AlH$_{3}$ [R$\bar{3}$c], pressurized to 10 GPa by DFT (PBE) => electron band mass 0.34 mₑ